Simulation summary

We ran r²SCAN + SOC on SmMgTl in No. 189 (remark: The undoped crystal's own electrons and holes change the coefficient by 10 μV/K or more up to 10²⁰ per cm³ at 300 K, up to 10²⁰ at 600 K and up to 10²¹ at 900 K, and the second set's often at heavier doping and lower temperature too. Those values, of which some even have their sign reversed, hang on the overlap, and on giving electrons and holes the same relaxation time. r2SCAN can close a real gap. In the DFT code and without spin-orbit coupling, HSE06 gives these bands no gap) and found that its intrinsic Seebeck coefficient at room temperature is -40 uV/K, its intrinsic Seebeck coefficient at 600 K is -35 uV/K and its intrinsic Seebeck coefficient at 900 K is -22 uV/K.